First-principles data

PdAuCu4Al6 (space group I4/mmm); r²SCAN (remark: doubtful: the cell and its end members may not have kept one structure); enthalpy of mixing ΔH_mix from the P4/mmm end members PdCu2Al3 and AuCu2Al3: -1.629 meV per atom